Computed values

r2SCAN+rVV10 gives SiO2(101) [I-42d]/zircon-type ZrSiO4(110) a work of separation of 1.32 J/m² and an interface dipole of 0.19 eV.